MACE-MPA-0 (machine-learned potential) gives an intermetallic Nb5Mo(010) slab in Cmmm (13.7 Å film) a surface formation energy of 2.2 J/m².
DFT-PBEsol gives a neutral Se vacancy (site 1 of 2) in CsRhSe2 in R3m (28-atom cell, from the pure elements) an E_f of 2.7 eV.
PBEsol+DMFT predicts that NiSbO4 in I41md has a maximum dynamically screened moment of a d shell in the paramagnetic state of 0.776 μB, a maximum equal-time d-shell moment of 1.398 μB and a quasiparticle mass enhancement factor m*/m_b of 3.036.
DFT-r2SCAN gives an AgInSeTe(010) slab in Cc (4.4 Å film) a surface formation energy of 0.3 J/m².